Crystal & Case & Functional & Remark & Result \\
\hline
Mg atom inserted into amorphous W$_{4}$N & relaxed from the largest voids, site-averaged & PBEsol on r2SCAN geometries & the same calculation in r2SCAN missed its lab check; a learned potential made the glass; other atoms move most in some hops; the glass settled further at some sites; single hops understate the barrier to diffusion & lowest single-hop migration barrier 1.23 eV; saddle-point energy of the lowest-barrier hop relative to bulk Mg 2.51 eV \\
Sb atom inserted into amorphous W$_{39}$Si$_{23}$N$_{38}$ & relaxed from the largest voids, site-averaged & RPBE on r2SCAN geometries & the same calculation in r2SCAN missed its lab check; a learned potential made the glass; the glass settled further at some sites; single hops understate the barrier to diffusion & lowest single-hop migration barrier 1.92 eV; saddle-point energy of the lowest-barrier hop relative to bulk Sb 3.36 eV \\
B atom inserted into amorphous Ru$_{50}$Ti$_{50}$ & relaxed from the largest voids, site-averaged & r²SCAN & this method missed its lab check; a learned potential made the glass; single hops understate the barrier to diffusion & lowest single-hop migration barrier 0.79 eV \\
Y atom inserted into amorphous Ta$_{50}$Si$_{20}$N$_{30}$ & relaxed from the largest voids, site-averaged & PBEsol on r2SCAN geometries & the same calculation in r2SCAN missed its lab check; a learned potential made the glass; other atoms move most in some hops; some hops don't start from their lowest state; single hops understate the barrier to diffusion & lowest single-hop migration barrier 2.35 eV \\
Re atom inserted into amorphous TaC & relaxed from the largest voids, site-averaged & r²SCAN & this method missed its lab check; a learned potential made the glass; the glass settled further at some sites; other atoms move most in some hops; single hops understate the barrier to diffusion & lowest single-hop migration barrier 1.52 eV \\
an extra V atom in amorphous Ti35Al15N50 & relaxed from the largest voids, mean over sites & RPBE on r2SCAN geometries & the same calculation in r2SCAN missed its lab check; a learned potential made the glass; a lower path may be missing; other atoms move most in some hops; single hops understate the barrier to diffusion & lowest single-hop migration barrier 1.47 eV; saddle-point energy of the lowest-barrier hop relative to bulk V 2.08 eV \\
B atom inserted into amorphous Ta$_{75}$Si$_{25}$ & relaxed from the largest voids, site-averaged & r²SCAN & this method missed its lab check; a learned potential made the glass; single hops understate the barrier to diffusion & lowest single-hop migration barrier 1.44 eV; saddle-point energy of the lowest-barrier hop relative to bulk B 0.74 eV \\
an extra Sn atom in amorphous Pd80Si20 & relaxed from the largest voids, mean over sites & PBEsol on r2SCAN geometries & the same calculation in r2SCAN missed its lab check; a learned potential made the glass; single hops understate the barrier to diffusion & lowest single-hop migration barrier 1.04 eV \\